Compound	Symmetry	Theory	Result	measured
tetragonal Ag₂PdCl₄	P4/mmm	r2SCAN	high-frequency dielectric constant ε∞ 4.20; wavenumber of the softest optical phonon -88 1/cm; maximum zone-center phonon frequency with LO-TO splitting 344 1/cm	-
rhombohedral LiPO₃	R3̄	r2SCAN	high-frequency dielectric constant ε∞ 2.04	-
Tl3HgBr5	P4/mmm	r2SCAN	high-frequency dielectric constant ε∞ 5.61	-
trigonal K₂TiF₆	P3̄m1	r2SCAN	high-frequency dielectric constant ε∞ 2.24; wavenumber of the softest optical phonon 60 1/cm; maximum zone-center phonon frequency with LO-TO splitting 678 1/cm; 1/ε∞ − 1/ε_0 0.318	-
hexagonal LiSrSb	P6₃/mmc	r2SCAN	high-frequency dielectric constant ε∞ 8.43	-
AgBiS2	R-3m	r2SCAN	high-frequency dielectric constant ε∞ 14.64; frequency of the lowest-lying optic mode at the zone centre 61 1/cm; maximum zone-center phonon frequency with LO-TO splitting 253 1/cm; average frequency ω_avg of the polar lattice vibrations 83 1/cm	-
rhombohedral MgCN₂	R3̄m	r2SCAN	high-frequency dielectric constant ε∞ 3.21; frequency of the lowest-lying optic mode at the zone centre 260 1/cm; maximum zone-center phonon frequency with LO-TO splitting 2284 1/cm; 1/ε∞ − 1/ε_0 0.1879	-
monoclinic CsRb₂I₆Br	Cm	r2SCAN	high-frequency dielectric constant ε∞ 4.08	-
monoclinic LuSbO₄	P2/c	r2SCAN	high-frequency dielectric constant ε∞ 3.99; frequency of the lowest-lying optic mode at the zone centre 99 1/cm; maximum zone-center phonon frequency with LO-TO splitting 770 1/cm	-
rhombohedral Lu₄Nb₂O₁₁	R32	r2SCAN	high-frequency dielectric constant ε∞ 3.91; frequency of the lowest-lying optic mode at the zone centre 82 1/cm; maximum zone-center phonon frequency with LO-TO splitting 964 1/cm	-
scheelite-type ScVO4	I41/a	r2SCAN	high-frequency dielectric constant ε∞ 5.53; wavenumber of the softest optical phonon 185 1/cm; maximum zone-center phonon frequency with LO-TO splitting 914 1/cm; width of the range with a negative dielectric constant within the 770–1250 cm⁻¹ window 88 1/cm	-
PbI2	C2/m	r2SCAN	high-frequency dielectric constant ε∞ 6.50	PbI2 (2H, P-3m1): electronic permittivity 6.1 (in the basal plane)
thortveitite-type Mg₂P₂O₇	-	r2SCAN	high-frequency dielectric constant ε∞ 2.63; frequency of the lowest-lying optic mode at the zone centre 68 1/cm; maximum zone-center phonon frequency with LO-TO splitting 1244 1/cm	-
Sr2IrTaO6	P21/c	r2SCAN	high-frequency dielectric constant ε∞ 5.73; wavenumber of the softest optical phonon 74 1/cm; maximum zone-center phonon frequency with LO-TO splitting 838 1/cm; greatest of the three principal refractive indices 2.40; max. principal BEC of Ta 8.21 e	-
monoclinic Na₂Ti₆O₁₃	C2/m	HSE06	high-frequency dielectric constant ε∞ 4.30; frequency of the lowest-lying optic mode at the zone centre 59 1/cm; maximum zone-center phonon frequency with LO-TO splitting 1028 1/cm	-
wurtzite-stannite Cu₂CdSiSe₄	-	r2SCAN	high-frequency dielectric constant ε∞ 8.14	-
trigonal LiSrLaCl₆	P3	r2SCAN	high-frequency dielectric constant ε∞ 3.37	-
orthorhombic LaTeCl	Pnma	r2SCAN	high-frequency dielectric constant ε∞ 7.40	-
SrAs	P-62m	r2SCAN	high-frequency dielectric constant ε∞ 7.35	-
monoclinic BeAsP	P2₁	HSE06	high-frequency dielectric constant ε∞ 8.14; frequency of the lowest-lying optic mode at the zone centre 145 1/cm; maximum zone-center phonon frequency with LO-TO splitting 641 1/cm	-
BiTaO4	C2/c	PBEsol	high-frequency dielectric constant ε∞ 6.37; frequency of the lowest-lying optic mode at the zone centre 77 1/cm; maximum zone-center phonon frequency with LO-TO splitting 763 1/cm; average frequency ω_avg of the polar lattice vibrations 127 1/cm	-
CaMgN2H2	P3m1	r2SCAN	high-frequency dielectric constant ε∞ 4.07; frequency of the lowest-lying optic mode at the zone centre 113 1/cm; maximum zone-center phonon frequency with LO-TO splitting 3424 1/cm; average frequency ω_avg of the polar lattice vibrations 247 1/cm	-
trigonal Mg₃P₂	P3̄m1	r2SCAN	high-frequency dielectric constant ε∞ 7.83	-
monoclinic CsUVO₆	P2₁/c	r2SCAN	high-frequency dielectric constant ε∞ 3.79	-
triclinic TlI₂	P1̄	r2SCAN	high-frequency dielectric constant ε∞ 8.29	-
monoclinic Na₈HfMo₆O₂₄	P2₁/c	r2SCAN	high-frequency dielectric constant ε∞ 2.93; frequency of the lowest-lying optic mode at the zone centre 34 1/cm; maximum zone-center phonon frequency with LO-TO splitting 969 1/cm	-
rhombohedral CsBrF₆	R3̄	r2SCAN	high-frequency dielectric constant ε∞ 2.37; frequency of the lowest-lying optic mode at the zone centre 67 1/cm; maximum zone-center phonon frequency with LO-TO splitting 589 1/cm	-
cubic Na₂Be(CN₂)₂	Pn3̄m	PBEsol	high-frequency dielectric constant ε∞ 2.70; frequency of the lowest-lying optic mode at the zone centre -186 1/cm; maximum zone-center phonon frequency with LO-TO splitting 2267 1/cm	-
K2NbO3(OH)	Cc	r2SCAN	high-frequency dielectric constant ε∞ 3.69; frequency of the lowest-lying optic mode at the zone centre 37 1/cm; maximum zone-center phonon frequency with LO-TO splitting 3584 1/cm; average frequency ω_avg of the polar lattice vibrations 97 1/cm	-
monoclinic NaBiP₂Se₆	P2₁	r2SCAN	high-frequency dielectric constant ε∞ 7.83; frequency of the lowest-lying optic mode at the zone centre 29 1/cm; maximum zone-center phonon frequency with LO-TO splitting 518 1/cm	-
tetragonal Na₄SnS₄	P4̄2₁c	r2SCAN	high-frequency dielectric constant ε∞ 3.86	-
monoclinic Be(N₃)Cl	C2/m	r2SCAN	high-frequency dielectric constant ε∞ 2.69	-